First-principles data

a 2-atom Au cluster on α-cristobalite SiO2(101) with 2.4 OSiMe3 and 2.4 OH per nm² (lowest form found, unreacted with the surface) was studied in PBEsol (remark: the same calculation in r2SCAN+rVV10 missed its lab check; may include a change of the surface itself; an atom lies within the surface), where its binding energy per atom against isolated adatoms (positive if bound) equals 1.64 eV, its energy to detach one atom as an isolated adatom equals 3.28 eV, its energy per atom relative to the bulk metal equals 1.67 eV and its binding energy per atom against free atoms (positive if bound) equals 2.06 eV.
Within r2SCAN with half a core hole, an O atom (neighbours Zn at 1.88 Å (which has 3 O), In at 2.04 Å (6 O), In at 2.13 Å (5 O)) in a-InZnO (In:Zn = 2:1) (defect-free, melt-quenched sample 6, broadened by 1 eV, energy scale aligned to the experimental peak of ZnO) (remark: such values missed their lab check; a learned potential made the glass) is found to have an onset of the O K-edge absorption (where the cross-section reaches 0.25 Mb) of 531.11 eV, a centroid of the O K-edge absorption (over 528 to 548 eV) of 538.51 eV, a peak energy of the O K-edge absorption (1st of 3 peaks) of 533.3 eV, a peak energy of the O K-edge absorption (2nd of 3 peaks) of 537.0 eV and a peak energy of the O K-edge absorption (3rd of 3 peaks) of 540.4 eV.
Within r2SCAN on HSE06 geometries, Sr on Hf's site next to interstitial Li in monoclinic HfO2 (P21/c) (charge 0, spin 1/2, about C1 symmetry, nucleus: O with 1 Li at 2.01 Å, 2 Hf at 2.02 to 2.10 Å, 1 O at 2.11 Å and 1 Sr at 2.46 Å, 2.11 Å from the atom with the most spin) (remark: this charge is never the stable one; in a test radical the isotropic part was over 25% off the all-electron value) is found to have an isotropic ¹⁷O hyperfine coupling a of -77.6 MHz and an axial ¹⁷O hyperfine coupling b (A∥ = a + 2b) of -69.4 MHz.
The indium-iron pair (In_Ga–Fe_Ga) in beta-gallium oxide (charge 0, spin 5/2, on the Ga site with 6 O at a mean 2.00 Å and the Ga site with 6 O at a mean 2.00 Å, about C1 symmetry, nucleus: O with 2 Ga at 1.83 to 1.94 Å and 1 Fe at 1.95 Å, 1.95 Å from the atom with the most spin) was studied in HSE06, where its net p spin on the atom (in its PAW sphere) equals 0.110 electrons.